First-principles data

When tetragonal ZnSiBi2 (P4/mmm) is calculated with vdW-DF, the formation energy from the elements is 0.45 eV/atom.